Computed values

According to PBEsol+DMFT, Ni2AlP (P21/c) has a computed band gap of 0.00 eV.
According to hybrid DFT (HSE06), the (100) face of SrCuZn3 (No. 63) (d_slab = 12.0 Å) has a computed band gap of 0.00 eV.
At the HSE03 level, the (010) face of In3AsS3 (No. 8) (d_slab = 10.1 Å) shows a computed band gap of 1.81 eV.
At the rVV10 level, CaC4O4 (No. 141) shows a computed band gap of 3.90 eV.
According to DFT (r2SCAN), the (100) face of Fe2PdNi (No. 139) (d_slab = 3.6 Å) has a computed band gap of 0.00 eV.
At the HISS level, the (110) face of brannerite UTi2O6 (d_slab = 3.4 Å) shows a computed band gap of 3.31 eV.
At the DFT-LDA level, Ca4La2As3O2 (No. 139) shows a computed band gap of 0.00 eV.
According to sX-LDA, a freestanding sheet of SbAsTe3 (No. 62) (2 monolayers) has a computed band gap of 0.81 eV.